DFT results

HSE06 hybrid DFT gives substitutional yttrium on the tin site (Y_Sn) in 4H-tin disulfide (substituted fraction x = 1/8) (remark: doubtful: it includes the strain energy of another functional's geometry) a substitution energy of -2.13 eV. MS0 gives In substituting for Ga (9-fold site) in Nb5Ga4 (P63/mcm) (1 in 16) (remark: doubtful: it includes the strain energy of another functional's geometry) a substitution energy of 1.09 eV. DFT-LDA predicts that substitutional carbon on the germanium site (C_Ge) (site 7 of 7) in SnSi6Ge7 (No. 8) (substituted fraction x = 1/21) (remark: doubtful: it includes the strain energy of another functional's geometry) has a substitution energy of 1.38 eV. HSE06 hybrid DFT gives substitutional germanium on the antimony site (Ge_Sb) (site 3 of 3) in Ga6AlAsSb6 (No. 44) (substituted fraction x = 1/12) (remark: doubtful) a substitution energy of 1.01 eV. r2SCAN+SOC predicts that substitutional cadmium on the zinc site (Cd_Zn) (10-fold site) in intermetallic ZrCu2Zn10 (No. 2) (substituted fraction x = 1/20) (remark: doubtful: it includes the strain energy of another functional's geometry) has a substitution energy of 0.82 eV. GGA-PBEsol gives substitutional zinc on the indium site (Zn_In) in scandium indium selenide (Sc4InSe6) (No. 11) (substituted fraction x = 1/4) (remark: doubtful: a label or description may not fit the structure that was computed) a substitution energy of 0.18 eV. optB88-vdW predicts that substitutional bromine on the chlorine site (Br_Cl) in NaO2Cl (No. 15) (substituted fraction x = 1/6) (remark: doubtful: it includes the strain energy of another functional's geometry) has a substitution energy of 0.00 eV. r2SCAN+rVV10 gives Cu substituting for Ir in V6IrNi (Pm-3) (1 in 4) a substitution energy of 2.46 eV. HSE06 hybrid DFT predicts that substitutional aluminum on the germanium site (Al_Ge) (4-fold site) in yttrium cobalt gallium germanide (Y2Co4GaGe3) (No. 21) (substituted fraction x = 1/9) (remark: doubtful: the cells may differ in a second way, such as a distortion that only some of them made, so their differences needn't come from the stated change) has a substitution energy of 0.04 eV. DFT-LDA predicts that substitutional bismuth on the nickel site (Bi_Ni) in hafnium nickel silicide (HfNi2Si2) (No. 139) (substituted fraction x = 1/10) (remark: doubtful: it includes the strain energy of another functional's geometry) has a substitution energy of 5.87 eV. r2SCAN+D3(BJ) predicts that substitutional tin on the aluminum site (Sn_Al) (next to 4 As) in Al3As2Sb (No. 31) (substituted fraction x = 1/12) (remark: doubtful) has a substitution energy of 1.78 eV. r2SCAN meta-GGA predicts that substitutional tantalum on the hafnium site (Ta_Hf) in CsRbAg2HfSe4 (No. 3) (substituted fraction x = 1/4) has a substitution energy of 2.75 eV. r2SCAN meta-GGA predicts that substitutional lanthanum on the yttrium site (La_Y) in yttrium aluminum oxide (Y3AlO) (No. 221) (substituted fraction x = 1/24) has a substitution energy of 0.17 eV. DFT-LDA gives Lu substituting for Mg (site 2 of 2) in MgBiO3 (R3) (1 in 8) (remark: doubtful: it includes the strain energy of another functional's geometry) a substitution energy of -2.41 eV. DFT-LDA predicts that substitutional nitrogen on the carbon site (N_C) (3-fold site) in yttrium chromium carbide (Y2Cr2C3) (No. 12) (substituted fraction x = 1/12) (remark: doubtful: it includes the strain energy of another functional's geometry) has a substitution energy of -2.35 eV. PET-OMat-S (machine-learned potential) predicts that Te substituting for S (site 4 of 4) in W2SnS4Se2 (P1) (1 in 16) (remark: doubtful: it includes the strain energy of another functional's geometry) has a substitution energy of 0.65 eV. HSE06 hybrid DFT predicts that substitutional cadmium on the zinc site (Cd_Zn) in ZrCuSiAs-type LaZnAsO (substituted fraction x = 1/8) (remark: doubtful: it includes the strain energy of another functional's geometry) has a substitution energy of 0.47 eV. WC predicts that substitutional selenium on the antimony site (Se_Sb) in sodium beryllium antimonide (NaBeSb) (No. 194) (substituted fraction x = 1/8) (remark: doubtful: it includes the strain energy of another functional's geometry) has a substitution energy of -0.32 eV. r2SCAN+rVV10 gives substitutional hydrogen on the oxygen site (H_O) in MgLa2GeO6 (No. 148) (substituted fraction x = 1/18) a substitution energy of 6.39 eV. GGA-PBEsol gives As substituting for N (site 2 of 4) in Ga5Al3N4P4 (R3m) (1 in 12) a substitution energy of 0.33 eV. r2SCAN+rVV10 gives substitutional copper on the magnesium site (Cu_Mg) in calcium magnesium oxide (Ca2MgO3) (No. 164) (substituted fraction x = 1/4) a substitution energy of 4.97 eV. r2SCAN+rVV10 predicts that substitutional tantalum on the manganese site (Ta_Mn) in tau-manganese aluminum (No. 123) (substituted fraction x = 1/16) has a substitution energy of 0.72 eV. SOGGA predicts that Si substituting for C (next to 3 Ni and 6 Ti) in TiNiC (P-62m) (1 in 9) has a substitution energy of 0.28 eV. DFT-LDA predicts that substitutional manganese on the titanium site (Mn_Ti) in intermetallic TiRh2Sn (No. 139) (substituted fraction x = 1/8) (remark: doubtful: it includes the strain energy of another functional's geometry) has a substitution energy of 1.96 eV.